Calculated properties

We ran vdW-DF-cx on Al substituting for Ti in 1T-TiTe2 in P-3m1 (1 in 9) (remark: doubtful: it includes the strain energy of another functional's geometry) and found that its substitution energy is 1.54 eV.
We ran r²SCAN+D3(BJ)-ATM on Ta substituting for Cu in ilmenite-type VCuO3 in R-3 (1 in every 8 substituted) (remark: doubtful: it includes the strain energy of another functional's geometry) and found that its substitution energy is -4.56 eV.
When Al substituting for Si in Co3Si in Fm-3m (1 in every 8 substituted) is calculated with DFT-PBEsol, the substitution energy is 0.14 eV.
We ran DFT-HSE06 on O substituting for B (site 1 of 3) in BaYB12 in P4/mmm (1 in 24) and found that its substitution energy is 0.05 eV.
We ran DFT-r2SCAN on In substituting for Pt (site 1 of 2) in SnPt3Se8 in P-3m1 (1 in 9) (remark: doubtful: it includes the strain energy of another functional's geometry) and found that its substitution energy is -0.08 eV.
When Ta substituting for Ca in CaRh3Sn2 in P6mm (1 in 6) is calculated with r²SCAN+rVV10+SOC, the substitution energy is 2.03 eV.
We ran DFT-PBEsol on Cd substituting for Ag in Sn2InAg in P4/mmm (1 in every 9 substituted) and found that its substitution energy is 0.05 eV.
When Pd substituting for Al in chalcopyrite copper aluminum ditelluride (1 in every 8 substituted) is calculated with optB88-vdW (remark: doubtful: it includes the strain energy of another functional's geometry), the substitution energy is 1.84 eV.
When C substituting for B in TlSc3B in R-3m (1 in every 7 substituted) is calculated with DFT-r2SCAN, the substitution energy is -1.62 eV.
We ran PET-OMAD-S (machine-learned potential) on La substituting for Ba in CdCaBaAs2 in Cmc21 (1 in every 6 substituted) and found that its substitution energy is 0.05 eV.
We ran DFT-PBEsol on P substituting for N (next to 2 Hf, 3 Sc and 1 Zr) in ZrHf3Sc4N8 in R-3m (1 in every 16 substituted) and found that its substitution energy is 3.51 eV.
When Au substituting for Ir in B2 AlIr in Pm-3m (1 in every 16 substituted) is calculated with SevenNet-l3i5 (machine-learned potential), the substitution energy is 1.67 eV.